First-principles data

Compound	Case	Method	Remark	Result
the reaction cyclo[C(CH2CH3)(SiCl2)CHCHCHCH]* → (EtCp)* + SiCl2* on Ni-terminated δ-Ni2Si(100) (axes b < a < c)	-	optB88-vdW//rev-vdW-DF2	not checked against measurements	reaction energy at infinite separation of the adsorbed species -0.05 eV
OH-terminated amorphous TiO2 (4.1 OH nm⁻²)	reaction O-H* + SiMe3(NMe2) → O-SiMe3* + HNMe2 (SiMe3(NMe2) = (dimethylamino)trimethylsilane), lateral cell area: 1.46 nm²	rev-vdW-DF2//r2SCAN+rVV10	not checked against measurements; one patch of a glass that a learned potential made	E(adsorbed products) − E(separated reactants) -1.46 eV; reaction energy between isolated reactants and isolated products -1.14 eV; byproduct desorption energy, E_des 0.32 eV
dissociation of adsorbed CH3NHCCH into adsorbed CH3NCCH and H on the Al/Co-terminated CoAl(110) surface	-	RPBE//rev-vdW-DF2	not checked against measurements	reaction energy at infinite separation of the adsorbed species 0.14 eV
CH3C(CH)NC* → CH3CCH* + CN* on Co/Si-terminated CoSi(100)	-	optB88-vdW//rev-vdW-DF2	not checked against measurements	reaction energy at infinite separation of the adsorbed species 0.39 eV
a-SiBCN containing 8 at.% H (Si28B24N54C8H10 cell)	reaction Si-C + HF → Si-F + H-C of one molecule with one Si-C bond, attack on Si bonded to 3 N and 1 C, cleaving one typical 1.96 Å bond to C that carries 1 B and 3 Si, at 80°, 108° and 134° to that bond	PBE0-D3(BJ) on r2SCAN+rVV10 geometries	the same calculation in r2SCAN+rVV10 missed its lab check on reaction energies; the glass is a bond-switching model; other bonds change too; this glass's gap and easiest reactions may be those of defects; the molecule splits at another bond first	E(product) − E(empty glass) − E(free molecule) -0.67 eV
the reaction MoCp(NO)* → Mo(NO)* + (Cp)* on Mo(321)	-	RPBE//rev-vdW-DF2	this method puts whole depositions too far uphill; a ligand is bound by another atom than usual	reaction energy at infinite separation of the adsorbed species -0.77 eV
the reaction TiCpCl3* + H* → TiCpCl2* + HCl* on Al-terminated γ-TiAl(110)	-	RPBE//rev-vdW-DF2	this method puts whole depositions too far uphill; may include the slab's own magnetism	reaction energy at infinite separation of the adsorbed species 1.05 eV
Co(0001) with 1 ML of H in fcc hollow sites	reaction SiMe3(NMe2) → SiMe3* + NMe2* (with further changes of bonds; SiMe3(NMe2) = (dimethylamino)trimethylsilane), lateral cell area: 0.84 nm²	rev-vdW-DF2//r2SCAN+rVV10	not checked against measurements; a product has no bond to the surface, and might desorb; other bonds change too	E(adsorbed products) − E(separated reactants) 1.41 eV
clean Cu(111) surface	reaction MoOF4 → MoOF3* + F*, lateral cell area: 0.88 nm²	r2SCAN+rVV10	not checked against measurements	reaction energy before product desorption, relative to the separated reactants, with the surface annealed -0.81 eV
dissociation of adsorbed CH3C(CH)CH2 into adsorbed CH2C(CH)CH2 and H on the Al/Ir-terminated IrAl(110) surface	-	RPBE//rev-vdW-DF2	not checked against measurements	reaction energy at infinite separation of the adsorbed species 0.59 eV
hydrogenated amorphous silicon nitride (SiN:H) with 20% H (modelled as Si44N62H26)	reaction Si-H + CH3OH → Si-OCH3 + H2 of one molecule with one Si-H bond, at one 1.48 Å bond picked for a low transition state, with the attacked Si bonded to 1 H and 3 N, and the leaving H to 1 Si	r2SCAN+rVV10	this method missed its lab check on reaction energies; the glass is a bond-switching model	reaction energy (relative to the gas-phase molecule and pristine glass, by-product in the gas phase, negative if exothermic) -1.45 eV
the reaction Al(N(CH3)2)3Cl* → Al(N(CH3)2)2Cl* + N(CH3)2* on Al-terminated RuAl(100)	-	optB88-vdW//rev-vdW-DF2	this method puts whole depositions too far uphill	reaction energy at infinite separation of the adsorbed species -0.09 eV
CH2NH2* → CH2* + NH2* on Al/Ni-terminated NiAl(110)	-	rev-vdW-DF2	not checked against measurements	reaction energy at infinite separation of the adsorbed species 0.14 eV
surface reaction Al(CH3)3_ads → Al(CH3)2_ads + CH3_ads on Al3Ti(110), Al termination	-	r2SCAN+rVV10//rev-vdW-DF2	this method puts whole depositions too far uphill	reaction energy at infinite separation of the adsorbed species 0.03 eV
reaction Ta((CH3)3CN)(N(CH3)2)3(NH3)* → Ta((CH3)3CN)(N(CH3)2)3(NH2)* + H* on N-terminated ε-TaN(10-11)	-	optB88-vdW//rev-vdW-DF2	this method puts whole depositions too far uphill	reaction energy at infinite separation of the adsorbed species -1.65 eV
hydrogenated amorphous silicon carbonitride (SiCN:H) with 39% H (modelled as Si36N22C28H54)	reaction Si-H + HCl → Si-Cl + H2 of one molecule with one Si-H bond, at one 1.49 Å bond picked as typical, with the attacked Si bonded to 1 H, 2 N and 1 C, and the leaving H to 1 Si	r2SCAN on r2SCAN+rVV10 geometries	the same calculation in r2SCAN+rVV10 missed its lab check on reaction energies; the glass is a bond-switching model	reaction energy (relative to the gas-phase molecule and pristine glass, by-product in the gas phase, negative if exothermic) -0.74 eV
a-SiOCN containing 11 at.% H (Si40O40N18C10H14 cell)	reaction Si-O + NH3 → Si-NH2 + H-O of one molecule with one Si-O bond, 3 typical bonds, averaged	rev-vdW-DF2 on r2SCAN+rVV10 geometries	the same calculation in r2SCAN+rVV10 missed its lab check on reaction energies; the glass is a bond-switching model; at some sites the attacked bond doesn't fully break	E(product) − E(empty glass) − E(free molecule) 1.56 eV
splitting of chemisorbed SiHBr3 into adsorbed SiBr3 and a hydrogen adatom on Si-terminated TaSi2(10-12)	-	optB88-vdW//rev-vdW-DF2	not checked against measurements	reaction energy at infinite separation of the adsorbed species -0.85 eV
reaction RuCp2* → Ru(Cp)* + (Cp)* on Ru(10-11)	-	rev-vdW-DF2	this method puts whole depositions too far uphill	reaction energy at infinite separation of the adsorbed species -3.06 eV
dissociation of adsorbed SiF2I2 into SiFI2* and F* on Si-terminated t-MoSi2(112) (tetragonal)	-	rev-vdW-DF2	not checked against measurements	reaction energy at infinite separation of the adsorbed species -1.34 eV
reaction of Al(N(CH3)2)3* with TaCl5* to form Al(N(CH3)2)3Cl* and TaCl4* on Al-terminated Al3Ta(110)	-	rev-vdW-DF2	this method puts whole depositions too far uphill; the program warned about an electronic state	reaction energy at infinite separation of the adsorbed species -0.68 eV
the reaction HCl* → Cl* + H* on Ir(111)	-	optB88-vdW//rev-vdW-DF2	not checked against measurements	reaction energy at infinite separation of the adsorbed species -1.11 eV
OH-terminated amorphous Al2O3 (7.2 OH nm⁻²)	reaction OH* + BuPO3H2 → O2P(OH)Bu* + H2O (BuPO3H2 = butylphosphonic acid), lateral cell area: 1.11 nm²	ωB97M-V//r2SCAN+rVV10	not checked against measurements; one patch of a glass that a learned potential made; the path is probably at a poor site; the slab has a lower form	reaction energy from the separated reactants to the separated products, with the surface annealed -1.27 eV
elementary step SiHCl3* → SiCl3* + H* on the Si termination of C54-TiSi2(111) at 8.8 nm⁻² Si precoverage	simulation cell of 1.36 nm² in the surface plane	r2SCAN+rVV10//rev-vdW-DF2	not checked against measurements	reaction energy at infinite separation of the adsorbed species -0.73 eV
a-SiCN:H with 21 at.% H (modeled as Si46N32C26H28)	reaction Si-N + H2O → Si-OH + H-N of one molecule with one Si-N bond, lowest of all such bonds tested	PBE0-D3(BJ) on r2SCAN+rVV10 geometries	the same calculation in r2SCAN+rVV10 missed its lab check on reaction energies; the glass is a bond-switching model; this glass's gap and easiest reactions may be those of defects	E(product) − E(empty glass) − E(free molecule) -1.73 eV
amorphous SiO2 with a surface OH concentration of 4.1 per nm²	reaction O-H* + O-Si(SiCl3)Cl2* → (O)2Si(SiCl3)Cl* + HCl (later ligand exchange; following O-H* + Si2Cl6 → O-Si(SiCl3)Cl2* + HCl; the grafted Si is bonded to one O of the surface; SiCl3 = trichlorosilyl), 1.45 nm² slab cell	ωB97M-V//r2SCAN+rVV10	not checked against measurements; one patch of a glass that a learned potential made	reaction energy to the separated products at the best site found 0.87 eV
reaction of surface-bound Mo(NH2)F6 with one hydrogen adatom that leaves Mo(NH2)F5 and HF adsorbed on the Mo/N-terminated (001) face of beta-phase Mo2N	-	optB88-vdW//rev-vdW-DF2	this method puts whole depositions too far uphill	reaction energy at infinite separation of the adsorbed species 0.47 eV
the reaction Al(CH3)ClF* → AlClF* + CH3* on Al/Rh-terminated RhAl(110)	-	r2SCAN+rVV10//rev-vdW-DF2	this method puts whole depositions too far uphill	reaction energy at infinite separation of the adsorbed species 0.02 eV
the reaction CH2CN* → CH2* + CN* on Ni/Si-terminated NiSi(111)	-	r2SCAN+rVV10//rev-vdW-DF2	not checked against measurements	reaction energy at infinite separation of the adsorbed species 0.53 eV
non-crystalline HfSiO4	reaction Hf-O + NH3 → Hf-NH2 + H-O of one molecule with one Hf-O bond, at one representative 2.11 Å Hf–O bond, attacked Hf coordinated by 6 O, leaving O by 1 Si and 2 Hf at 92° and 135° to that bond	PBE0-D3(BJ) on r2SCAN+rVV10 geometries	the same calculation in r2SCAN+rVV10 missed its lab check on reaction energies; a learned potential made the glass; other bonds change too; the search is unsure in glasses with a metal; the attacked bond doesn't fully break	E(product) − E(empty glass) − E(free molecule) 1.37 eV
hydroxylated m-ZrO2(-111) with 4.5 bridging OH/nm²	reaction [C2H5O]* + HfCl4 → Cl* + [C2H5O]HfCl3 at a full inhibitor layer of ethanol (bound by EtOH + OH* → C2H5O* + H2O; 4.5 per nm²), less one molecule per cell,, lateral cell area: 1.33 nm²	r2SCAN+rVV10	not checked against measurements	reaction energy between isolated reactants and isolated products -0.22 eV
the reaction BOCH(CH2N(CH3)2)(CH3)* → dmap* + B* on Ni(111)	dmap: 1-dimethylamino-2-propoxide	r2SCAN+rVV10//rev-vdW-DF2	not checked against measurements	reaction energy at infinite separation of the adsorbed species 0.98 eV